| Compound | System | Functional | Remark | Result |
|---|---|---|---|---|
| Pd cluster with 3 atoms on Mo(110) | lowest-energy structure found, unreacted with the surface | r2SCAN+rVV10 | this method missed its lab check; this method wrongly makes the bulk metal magnetic | energy per atom relative to the bulk metal -0.47 eV |
| a 3-atom Rh cluster on chlorinated monoclinic HfO2(-111), with 2.3 terminal Cl and 6.9 bridging Cl per nm² | lowest form found, including any reaction with the surface | rev-vdW-DF2 | the same calculation in r2SCAN+rVV10 missed its lab check; an atom lies within the surface; it reacts with the surface, and a lower structure may well be missing | energy per atom relative to the bulk metal 1.67 eV; E_bind per atom, free-atom reference (positive = stable) 4.44 eV |